Formula	System	Functional	Remark	Result
rutile TiO2 with 2 Al for Ti and 1 Mo for Ti in 16 formula units	lowest arrangement found, stress-free, space group Cm	r2SCAN+rVV10	not checked against measurements	avg. bond distance for Ti 1.945 Å; shortest Ti–X bond (X = any bonded atom) 1.811 Å; effective number of neighbours coordinating titanium 5.8; maximum Ti displacement from the ideal position 0.22 Å; avg. bond distance for Al 1.914 Å; shortest Al–X bond (X = any bonded atom) 1.889 Å
TiO2 in the rutile structure with Ti partially replaced by Y and W (2 and 1, respectively, in 16 formula units)	lowest arrangement found, stress-free, space group P1	r2SCAN+rVV10	not checked against measurements; the rutile cell can't hold a distortion that may lower it	avg. bond distance for Ti 1.946 Å; shortest Ti–X bond (X = any bonded atom) 1.811 Å; effective number of neighbours coordinating titanium 5.6; maximum Ti displacement from the ideal position 0.21 Å; avg. bond distance for Y 2.216 Å; shortest Y–X bond (X = any bonded atom) 2.147 Å
rutile-structured TiO2 with Ti-site co-substitution of 3 V and 1 Li per 16-f.u. supercell	lowest arrangement found, stress-free, space group P1	r2SCAN+rVV10	not checked against measurements	avg. bond distance for Ti 1.944 Å; shortest Ti–X bond (X = any bonded atom) 1.776 Å; effective number of neighbours coordinating titanium 5.8; maximum Ti displacement from the ideal position 0.19 Å; avg. bond distance for V 1.778 Å; shortest V–X bond (X = any bonded atom) 1.643 Å
anatase TiO2:Y,V (1 Y and 1 V at Ti sites, 16-formula-unit cell)	lowest arrangement found, stress-free, space group P1	r2SCAN+rVV10	not checked against measurements	avg. bond distance for Ti 1.942 Å; effective number of neighbours coordinating titanium 5.8; avg. bond distance for V 1.795 Å; effective number of neighbours coordinating vanadium 4.5; avg. bond distance for Y 2.189 Å; effective number of neighbours coordinating yttrium 5.8
TiO2 (α-PbO2 prototype, 16 f.u.) with 1 Y-for-Ti and 1 Sb-for-Ti substitutions	lowest arrangement found, stress-free, space group P1	r2SCAN+rVV10	not checked against measurements; the α-PbO2-type cell's phonons weren't tested	avg. bond distance for Ti 1.939 Å; effective number of neighbours coordinating titanium 5.4; avg. bond distance for Sb 1.994 Å; effective number of neighbours coordinating antimony 6; avg. bond distance for Y 2.199 Å; effective number of neighbours coordinating yttrium 5.8